Simulation summary

TiNbAl$_6$ [P4/mmm, tetragonal] / r2SCAN meta-GGA / volume 15.7 Å³/atom
Dy$_4$Cd [I4/mmm, tetragonal] / DFT (PBEsol) / shear modulus G 24 GPa / Young modulus 61 GPa
Y$_3$BiO$_6$ [R-3, rhombohedral], (10-10) surface / r2SCAN meta-GGA / surface energy σ 0.97 J m-2
Tl2S3 [C2/c] / r2SCAN meta-GGA / calculated energy band gap 1.01 eV
Zr$_3$Ta$_2$C$_5$ [R-3m, rhombohedral] / DFT (PBEsol) / compression modulus 278 GPa
zinc-blende GeSi [F-43m] / derived from HSE06, and from the study of doping limits (r²SCAN, against HSE06's band edges) / energy difference between the n-type and p-type doping limits 3.26 eV
Ti$_2$Ta$_2$Ni$_2$C [I-4m2, tetragonal] / r2SCAN meta-GGA / crystallographic density D$_x$ 10.30 g/cm3 / energy relative to competing phases 14 meV atom⁻¹ / cohesive energy 6.54 eV per atom / density of states at the Fermi energy 0.80 per eV per atom
Sb$_4$AsTe$_7$ [P-3m1, trigonal] / r²SCAN+rVV10 / crystallographic density D$_x$ 6.40 g/cm3 / energy relative to competing phases 47 meV atom⁻¹ / cohesive energy 2.71 eV per atom / density of states at the Fermi energy 0.41 per eV per atom
Ba4LaO5 [I4] / r2SCAN meta-GGA / equilibrium crystal shape (ECS) elongation 1 / Wulff shape flatness 1.006 / Wulff area ratio A$_{hkl}$/A$_{total}$ for the dominant form 54 % / weighted surface energy γ̄ (Wulff shape) 0.44 J m-2 / formation energy at a particle size of 5 nm -2.755 eV per atom / ECS sphericity 0.88
ilmenite-type NiTiO$_3$ / r²SCAN+U / crystallographic density D$_x$ 5.07 g/cm3 / energy relative to competing phases -7 meV atom⁻¹; vs experiment: density 5.08 g/cm³
Cu$_4$Be [I4/mmm, tetragonal] / r2SCAN meta-GGA / net spin moment 0.00 μB/atom
Sc$_3$Sb$_2$S [P-3m1, trigonal], (10-12) surface / r2SCAN meta-GGA / r2SCAN E$_{ads}$(NH$_3$, molecular) -1.08 eV